Simulation summary

We ran r²SCAN+rVV10 on ScBN2 (Pmm2) and found that its D_calc is 3.381 g/cm^3, its mean distance to the closest neighbouring atom is 1.612 angstrom, its lattice parameter along the a axis is 2.767 angstrom, its cell length b is 5.185 angstrom, its cell parameter along the c axis is 5.737 angstrom and its average distance from the Sc site to its 3 nearest neighbors is 2.027 angstrom.